formula, space group, system, theory, remark, result
AgPtAs, F-43m, -, HSE03+SOC, -, density of states within about 0.2 eV of the Fermi level 0.419 states/eV per atom; mean Fermi velocity 8.083 10⁵ m/s
orthorhombic Ag₃CaSi₂, "Cmmm, No. 65", using the CaAg₃Ga₂ cell parameters, DFT (LDA), -, density of states within about 0.2 eV of the Fermi level 0.320 states/eV per atom
rhombohedral elemental bismuth, "R3̄m, No. 166", +3% uniaxial strain parallel to [11̄00], DFT-PBEsol, doubtful: it relaxed to a cell whose proportions differ from the given one's by over 8%, "density of states within about 0.2 eV of the Fermi level 0.092 states/eV per atom; energy relative to the unstrained cell 0.475 meV/atom; uniaxial stress, positive in tension -0.353 GPa"
trigonal C₅CrSi₂W₂, "P3m1, No. 156", using the W₂HfSi₂C₅ cell parameters, DFT (LDA), -, density of states within about 0.2 eV of the Fermi level 0.440 states/eV per atom; spin polarisation near the Fermi level -9.13 %; largest spin moment on one atom 1.605 μB
Sc3Ge, Pm-3m, -, hybrid DFT (HSE06), -, density of states within about 0.2 eV of the Fermi level 1.659 states/eV per atom; mean Fermi velocity 2.609 10⁵ m/s
tetragonal AgBaGa₃, "I4mm, No. 107", -, WC, -, density of states within about 0.2 eV of the Fermi level 0.421 states/eV per atom
monoclinic vanadium tetraphosphide (VP₄), "C2/c, No. 15", under biaxial strain of -2.4% in the (100) plane, DFT-PBEsol, -, "density of states within about 0.2 eV of the Fermi level 0.424 states/eV per atom; energy relative to the unstrained cell 13.84 meV/atom; mean in-plane stress, positive in tension -6.313 GPa"
tetragonal Al₂CTi₆, "P4/mmm, No. 123", -, DFT (LDA), -, density of states within about 0.2 eV of the Fermi level 1.013 states/eV per atom